r2SCAN gives the (N$_\text{O}$–H$_\text{i}$) defect complex in m-HfO$_2$ (O site with 4 Hf ligands, mean bond length 2.20 Å, net spin moment 1 μB when the charge is -1 and 0 μB when it is -2, metastable geometry at charge -1) (remark: one charge is never the lowest (negative U); the pair isn't bound at some charges; this method missed its lab check) a (-/2-) charge transition level above the VBM of 2.13 eV and a (-/2-) charge transition level below the CBM of 2.46 eV.
HSE06 gives N on O's site in amorphous InGaZnO4 (cooled at 270 K/ps) (at an O site originally bonded to Ga at 1.88 Å, In at 2.08 Å, Zn at 2.28 Å, In at 2.36 Å) (remark: a learned potential made the glass; not checked against measurements, and a related check on crystals missed; one site in one model; includes a lasting rearrangement of the glass) a (+/-) charge transition level above the VBM of 1.41 eV.
r2SCAN predicts that the point defect Ir$_\text{i}$ in 4H-SiC (space group P6$_3$mc, hexagonal) (spin magnetic moments of 0 and 1 μB in charge states +1 and 0, respectively) (remark: this method missed its lab check) has a (+/0) charge transition level above the VBM of 1.36 eV and a (+/0) charge transition level below the CBM of 1.24 eV.
HSE06 predicts that substitutional Nb at the W site in a freestanding 2H-WSe$_2$ monolayer under a tensile biaxial strain of 2% (remark: such values missed their lab check) has a (0/-) charge transition level above the VBM of 0.53 eV, a (0/-) charge transition level below the CBM of 1.26 eV and an ε(0/-1) − E$_{vac}$ of -5.03 eV.
DD-r²SCAN predicts that the point defect Pb$_\text{Zr}$ in monoclinic ZrO$_2$ (minimum-energy configuration at every charge state) (remark: not checked against measurements) has a (0/2-) charge transition level above the VBM of 3.55 eV, a linear pressure coefficient of ε(0/-2) − E$_{VBM}$ of 41 meV/GPa and a pressure derivative of the (0/-2) level depth below the conduction-band minimum of -39 meV/GPa.
HSE06 predicts that P on Si's site in HfSiO4 (space group I41/amd) (net spin 1 μB at charge 0 and 0 μB at charge -1) (remark: one charge is never the lowest (negative U); it has rearranged away from the named sites) has a (0/-) charge transition level above the VBM of 4.78 eV and a (0/-) charge transition level below the CBM of 2.46 eV.
r²SCAN+rVV10 with HSE06 band edges gives the point defect Zn$_\text{i}$ in α-GeTe (space group R3m, rhombohedral) (remark: a lower state may be missing; spin-orbit coupling matters here, and is left out; this method missed its lab check) a (2+/0) charge transition level above the VBM of 0.43 eV and a (2+/0) charge transition level below the CBM of 0.29 eV.
DD-RSH-CAM predicts that the point defect O$_\text{i}$ in w-AlN (remark: a lower state may be missing; a charge may not be stable; this method missed its lab check) has a (2+/+) charge transition level above the VBM of 0.25 eV and a (2+/+) charge transition level below the CBM of 6.14 eV.
G₀W₀@r²SCAN + r²SCAN relaxation energies gives the point defect N$_\text{i}$ in A-type La$_2$O$_3$ (remark: a lower state may be missing; r2SCAN misplaces the host's 4f levels; the host's gap may be too narrow; not converged with the cell's size; not checked against measurements) a (3+/2+) charge transition level above the VBM of 1.00 eV and a (0/-) charge transition level above the VBM of 2.56 eV.
HSE06 predicts that the point defect As$_\text{W}$ in tungstenite (WS$_2$) (space group P6$_3$/mmc, hexagonal) (remark: this method missed its lab check) has a (0/-) charge transition level above the VBM of 0.34 eV and a (0/-) charge transition level below the CBM of 1.25 eV.
HSE06 predicts that the (N$_\text{O}$–H$_\text{i}$) defect complex in magnesium oxide (MgO) (space group Fm$\bar{3}$m, cubic) (minimum-energy configuration at every charge state) (remark: not checked against measurements) has a (+/0) charge transition level above the VBM of 0.78 eV, a linear pressure coefficient of ε(+1/0) − E$_{VBM}$ of -8 meV/GPa and a pressure derivative of the (+1/0) level depth below the conduction-band minimum of 72 meV/GPa.
HSE06 predicts that the (Cl$_\text{O}$–V$_\text{O}$) defect complex in α-Al$_2$O$_3$ (minimum-energy configuration at every charge state) (remark: not checked against measurements) has a (+/0) charge transition level above the VBM of 6.67 eV, a linear pressure coefficient of ε(+1/0) − E$_{VBM}$ of 22 meV/GPa and a pressure derivative of the (+1/0) level depth below the conduction-band minimum of 29 meV/GPa.
G₀W₀@r²SCAN + r²SCAN relaxation energies gives the point defect Ru$_\text{i}$ in anosovite-type Ta$_3$N$_5$ (remark: a lower state may be missing; less sure for a partly filled d or f shell; a charge may not be stable; an unsure finite-size correction; not converged with the cell's size; not checked against measurements) a (6+/5+) charge transition level above the VBM of -0.17 eV and a (5+/4+) charge transition level above the VBM of 0.04 eV.
r2SCAN gives an extra Ga atom in borosilicate glass with four B to 15 Si (mean over cells' lowest sites) (remark: not checked against measurements; the glass is a bond-switching model) a (+/0) charge transition level above the VBM of 4.53 eV.
HSE06 predicts that As on N's site next to interstitial H in wurtzite GaN (space group P63mc) (in its lowest form at each charge) (remark: not checked against measurements) has a (+/-) charge transition level above the VBM of 2.68 eV, a linear pressure coefficient of ε(+1/-1) − E$_{VBM}$ of -4 meV/GPa and a pressure derivative of the (+1/-1) level depth below the conduction-band minimum of 42 meV/GPa.
HSE06 predicts that interstitial Al in B-Ta2O5 (space group C2/c) (remark: a lower state may be missing; the host's gap is unsure; this method missed its lab check) has a (3+/2+) charge transition level above the VBM of 4.26 eV and a (3+/2+) charge transition level below the CBM of 0.50 eV.
DD-r²SCAN predicts that a vacancy of N in β-Si3N4 (space group P63/m) (in its lowest form at each charge) (remark: its two charges lie on unlike sites or axes; not checked against measurements) has a (0/-) charge transition level above the VBM of 3.70 eV, a linear pressure coefficient of ε(0/-1) − E$_{VBM}$ of -6 meV/GPa and a pressure derivative of the (0/-1) level depth below the conduction-band minimum of 20 meV/GPa.
DD-RSH-CAM predicts that Hf on Y's site in YAG (Y3Al5O12) (space group Ia-3d) (remark: spin-orbit coupling matters here, and is left out; less sure for a partly filled d or f shell; a lower state may be missing; the host's gap may be too wide; this method missed its lab check) has a (+/0) charge transition level above the VBM of 6.68 eV and a (+/0) charge transition level below the CBM of 1.41 eV.
r2SCAN predicts that the point defect Pt$_\text{Ga}$ in monoclinic Ga$_2$O$_3$ (minimum-energy configuration at every charge state) (remark: one charge would lose its carrier to a band; not checked against measurements) has a (0/-) charge transition level above the VBM of 3.33 eV, a linear pressure coefficient of ε(0/-1) − E$_{VBM}$ of 20 meV/GPa and a pressure derivative of the (0/-1) level depth below the conduction-band minimum of 25 meV/GPa.
DD-RSH-CAM gives the point defect In$_\text{Al}$ in Al$_7$BN$_8$ (space group Cm, monoclinic) (ordered alloy, Wyckoff position 4b, coordinated by 4 N at an average distance of 1.90 Å) (remark: a charge may not be stable) a (4+/3+) charge transition level above the VBM of 0.12 eV and a (4+/3+) charge transition level below the CBM of 5.80 eV.
r²SCAN+rVV10 gives Cu on B's site in free-standing monolayer h-BN (remark: such values missed their lab check) a (0/-) charge transition level above the VBM of 2.65 eV and an ε(0/-1) − E$_{vac}$ of -3.39 eV.
r²SCAN with HSE06 band edges gives the point defect Ru$_\text{Al}$ in yttrium aluminum nitride (YAl$_3$N$_4$) (space group Cm, monoclinic) (chemically ordered alloy, 2a site, 4 N neighbors, mean bond length 1.95 Å) (remark: less sure for a partly filled d or f shell; an unsure finite-size correction; the host's gap may be too narrow) a (3+/2+) charge transition level above the VBM of 0.49 eV and a (3+/2+) charge transition level below the CBM of 3.22 eV.
DD-RSH-CAM predicts that the point defect Y$_\text{Ti}$ in tetragonal perovskite BaTiO$_3$ (remark: the perfect host is probably unstable at 0 K; this method missed its lab check) has a (0/-) charge transition level above the VBM of 1.02 eV and a (0/-) charge transition level below the CBM of 3.33 eV.
DD-RSH-CAM predicts that the point defect W$_\text{Ga}$ in GaSb-I (remark: an unsure finite-size correction; spin-orbit coupling matters here, and is left out; less sure for a partly filled d or f shell) has a (+/0) charge transition level above the VBM of 0.37 eV, a (+/0) charge transition level below the CBM of 0.65 eV, a (0/-) charge transition level above the VBM of 0.82 eV and a (0/-) charge transition level below the CBM of 0.19 eV.